crystal; symmetry; system; method; remark; net spin moment of the cell [μB]; largest spin moment on one atom [μB]
Hf1 O8 Ti2 Zr1; Cmm2, no. 35; point defect P_O (site 2 of 4), 12.5% P-doped; WC; -; 1; 0.345
Hf1 S1 Se3 Sn1; P3m1, no. 156; point defect Br_Se (site 2 of 3), 8.33% Br-doped; LDA; doubtful; 0.017; 0.003